Simulation summary

r²SCAN+rVV10 with HSE06 band edges predicts that a Mg dopant on a Tb site (Mg_Tb) in TbKS2 in R-3m, #166 (in the growth regime where the defect forms most readily) has an E_form (E_F at midgap) of 0.24 eV.
r²SCAN with HSE06 band edges gives Sn on Zn's site in ZnSnAsP in I212121 (in the growth that favours it most) (remark: further charges may be stable) an E_form (E_F at midgap) of 0.70 eV.